DFT results

Formula	Case	Method	Remark	Result
clean Si(001)-2x1	reaction Si(SiH3)4(g) → Si(SiH3)3* + SiH3* (dissociative adsorption; the two halves go to facing atoms of two dimer rows) at whichever two nearby dimer atoms give the lowest path (bare Si and bare Si), slab model with a 2.36 nm² lateral cell	r2SCAN+rVV10	other bonds change too; the saddle covers only part of the step; the saddle may be that of another motion	zero-point correction to E_a from the adsorbed state 0.00 eV; zero-point vibrational energy (ZPVE) correction to the TS energy, relative to the separated reactants -0.02 eV
unsupported (111) nanosheet comprising 5 cationic layers of orthorhombic Pbcn-Hf0.5Zr0.5O2	Miller indices for a 4.9 × 5.7 × 5.2 Å cell, alternating Hf and Zr planes, relaxed in-plane lattice, areas of the as-cut cell, unpassivated	r2SCAN+rVV10	not checked against measurements	energy of the uncleaved crystal above the bulk monoclinic phase (space group P21/c) 131.9 meV per cation